formula & space group & method & net spin moment [μB per atom] \\
\hline
CuPtO2 & Pmna, #53 & DFT (r2SCAN) & 0.00 \\
CdMnO3 & R-3, #148 & r²SCAN+rVV10 & 0.00 \\
SbTe5SI3 & P21/m, #11 & r²SCAN+D4 & 0.00 \\
rutile ZnF2 & P42/mnm & DFT-PBE & 0.00 \\
LaPtAs & P63/mmc, #194 & r²SCAN+rVV10 & 0.00 \\
Fe5NiPt2 & P-4m2, #115 & DFT (r2SCAN) & 2.08 \\
Li4Fe5(PO4)6 & P-1 & DFT (r2SCAN) & 0.10 \\
EuH4B2O2 & P1, #1 & DFT (r2SCAN) & 0.78 \\
MnCoAs & P63/mmc, #194 & DFT (r2SCAN) & 1.61 \\
CrCl2 (chromium(II) chloride) & Pnnm, #58 & r²SCAN+U & 0.00 \\
B2H5Cl & P21/m, #11 & r²SCAN+rVV10 & 0.00 \\
SrBiVO5 & P-1 & DFT (r2SCAN) & 0.00 \\
ScB2N3 & Cmc21, #36 & DFT (r2SCAN) & 0.00 \\
MgVGe & I4/mmm, #139 & DFT (r2SCAN) & 0.00 \\
As2O3 (arsenic trioxide) & I-43d, #220 & HSE06+D3 & 0.00 \\
Cs3CuO3 & P63/m & DFT (r2SCAN) & 0.00 \\